Calculations on a shorted capacitor of polar (Pca21) Hf0.5Zr0.5O2 (001) between Si-ended WSi2(001) electrodes (8 cation planes thick, ordered alloy, tetragonal WSi2 strained to fit the film, abrupt single-domain model, polarization counted from cubic fluorite, polarized from bottom to top, with one O moved from the film's outermost layer into the electrode at the top interface, one per 53 Å², neutral cell) with r2SCAN+rVV10 (remark: not checked against measurements) yield a distance from the removed atom's site to the nearest zirconium after ionic relaxation of 1.98 Å, a distance from the removed atom's site to the nearest tungsten after ionic relaxation of 2.54 Å, a distance from the removed atom's site to the nearest oxygen after ionic relaxation of 2.14 Å, a distance from the removed atom's site to the nearest hafnium after ionic relaxation of 2.17 Å, a distance from the moved O to the nearest W (after relaxation) of 2.15 Å and a distance from the moved O to the nearest Si (after relaxation) of 1.66 Å.

With r2SCAN, we obtain for an In atom (neighbours O at 2.10, 2.19, 2.28, 2.32 and 2.42 Å; H at 1.77 Å; nearest metal Ga at 3.10 Å; 1.77 Å from the defect) at interstitial H (charge -1; as H on metal; nearest metals In at 1.8 Å, In at 2.2 Å, Zn at 2.4 Å, In at 2.5 Å and In at 3.1 Å) in amorphous mixed oxide of indium, gallium and zinc in the atomic proportions 4:2:3 (remark: not checked against measurements; a learned potential made the glass; usually not the lowest form at this charge; without the cell's charged background, about 0.2 eV higher per unit of positive charge; with the core hole its sign may differ) an In 1s binding energy shift without final-state effects, relative to the In average in the defect-free film of 0.45 eV and an initial-state In 1s core-level shift (CLS) from the same atom's binding energy in the pristine structure of -0.25 eV.